Calculated properties

compound; symmetry; system; functional; result
Bi₄Sn₄InSb₃; P3m1, no. 156; -; r2SCAN+rVV10; "⟨ε2^inter⟩ (λ = 800–2500 nm) 123.3; mean absorption cross section per unit volume of a small sphere in water at wavelengths from 700 to 1350 nm 1.3 μm² per μm³; mean absorption cross section per unit volume of a small sphere in water at wavelengths from 400 to 700 nm 5.5 μm² per μm³"
MoFeLaSrO₆; P2₁, no. 4; wavelength: 633, thickness: 10; DFT-r2SCAN; ⟨ε2^inter⟩ (λ = 800–2500 nm) 8.7
Ni3ZnN; Pm-3m; -; DFT-r2SCAN; "⟨ε2^inter⟩ (λ = 800–2500 nm) 17.5; mean absorption cross section per unit volume of a small sphere in water at wavelengths from 700 to 1350 nm 9.5 μm² per μm³; mean absorption cross section per unit volume of a small sphere in water at wavelengths from 400 to 700 nm 16.4 μm² per μm³"
BiY₄Te₃; Pm-3m, no. 221; -; DFT-r2SCAN; "⟨ε2^inter⟩ (λ = 800–2500 nm) 2.8; mean absorption cross section per unit volume of a small sphere in water at wavelengths from 700 to 1350 nm 22.7 μm² per μm³; mean absorption cross section per unit volume of a small sphere in water at wavelengths from 400 to 700 nm 14.5 μm² per μm³"
Al₂Cu₃Sc; P-3m1, no. 164; -; DFT-r2SCAN; "⟨ε2^inter⟩ (λ = 800–2500 nm) 46.1; mean absorption cross section per unit volume of a small sphere in water at wavelengths from 700 to 1350 nm 4.7 μm² per μm³; mean absorption cross section per unit volume of a small sphere in water at wavelengths from 400 to 700 nm 18.7 μm² per μm³"
Pt₂Ni₂Co; C2/m, no. 12; -; r2SCAN+rVV10; "⟨ε2^inter⟩ (λ = 800–2500 nm) 49.5; mean absorption cross section per unit volume of a small sphere in water at wavelengths from 700 to 1350 nm 3.4 μm² per μm³; mean absorption cross section per unit volume of a small sphere in water at wavelengths from 400 to 700 nm 12.3 μm² per μm³"
MgHfNi4; F-43m; -; DFT-r2SCAN; "⟨ε2^inter⟩ (λ = 800–2500 nm) 55.2; mean absorption cross section per unit volume of a small sphere in water at wavelengths from 700 to 1350 nm 4.0 μm² per μm³; mean absorption cross section per unit volume of a small sphere in water at wavelengths from 400 to 700 nm 16.8 μm² per μm³"
Sn₁₂Pt₄Ca; Im-3, no. 204; -; DFT-r2SCAN; "⟨ε2^inter⟩ (λ = 800–2500 nm) 58.0; mean absorption cross section per unit volume of a small sphere in water at wavelengths from 700 to 1350 nm 5.1 μm² per μm³; mean absorption cross section per unit volume of a small sphere in water at wavelengths from 400 to 700 nm 13.8 μm² per μm³"